formula  symmetry  theory  bulk modulus B_0 [GPa]
Y4HgTe3  Cmmm  r2SCAN+rVV10  62
EuGd₂S₄  I-42d, #122  r²SCAN  71